When SiAlOxNy glass (Si:Al = 78:22, O:N = 22:78) is calculated with r2SCAN (remark: a learned potential made the glass), the ε(0) is 8.18.
When Si0.5La0.29Ti0.21O1.855 glass is calculated with r2SCAN with HSE06's shift (remark: a learned potential made the glass), the computed Tauc band gap is 4.59 eV and the refractive index at 633 nm is 1.824.
We ran r2SCAN on Si0.37La0.36Hf0.27O1.82 glass (remark: a learned potential made the glass) and found that its ε(0) is 13.9.
When Si0.66Al0.34O1.83 glass is calculated with r2SCAN with HSE06's shift (remark: a learned potential made the glass), the computed Tauc band gap is 6.35 eV and the refractive index at 633 nm is 1.500.
When amorphous Ge17Te63Se20 is calculated with r2SCAN with HSE06's shift (remark: a learned potential made the glass), the refractive index at 1550 nm is 4.066.
When Zn0.67W0.2In0.07Ge0.06O1.495 glass is calculated with r2SCAN (remark: a learned potential made the glass), the ε(0) is 13.7.
We ran r2SCAN with HSE06's shift on Ga0.25Si0.15Se0.32S0.28 glass (remark: a learned potential made the glass; this method failed a lab check: Tauc gap, between like materials) and found that its computed Tauc band gap is 2.23 eV.
When amorphous Si49Y30Al21 oxynitride with 32% N is calculated with r2SCAN with HSE06's shift (remark: a learned potential made the glass), the computed Tauc band gap is 4.84 eV and the refractive index at 633 nm is 1.864.
When Sb0.41Te0.31Se0.23S0.05 glass is calculated with r2SCAN (remark: a learned potential made the glass), the ε(0) is 39.7.
We ran r2SCAN with HSE06's shift on Ge0.13Sb0.25Te0.42Se0.2 glass (remark: a learned potential made the glass; this method failed a lab check: Tauc gap, between like materials) and found that its computed Tauc band gap is 0.900 eV.
We ran r2SCAN on amorphous Zr50W22B17Mo11 (remark: a learned potential made the glass) and found that its volumetric mass density is 9.078 g cm⁻³, its mean coordination number (MCN) is 11.9, its average bond length d_avg is 2.942 angstrom and its energy of formation is 0.0346 eV per atom.
We ran r2SCAN on Ge0.14Sb0.2Se0.5S0.16 glass (remark: a learned potential made the glass) and found that its ε(0) is 12.9.
We ran r2SCAN on amorphous Si72Al22Zr6 oxide (remark: a learned potential made the glass) and found that its ε(0) is 5.23.
We ran r2SCAN on Si0.65B0.18P0.17O1.995 glass (remark: a learned potential made the glass) and found that its ε(0) is 3.93.
We ran r2SCAN with HSE06's shift on amorphous Zr70Ti30 oxide (remark: a learned potential made the glass) and found that its computed Tauc band gap is 4.36 eV and its refractive index at 633 nm is 2.269.
When Ti0.65Bi0.2Pb0.15O1.75 glass is calculated with r2SCAN+rVV10 (remark: a learned potential made the glass), the volumetric mass density is 5.855 g cm⁻³, the elastic modulus is 80.6 GPa, the mean cationic coordination number ⟨CN⟩ is 5.67, the average bond length d_avg is 2.124 angstrom and the energy of formation is -2.74 eV per atom.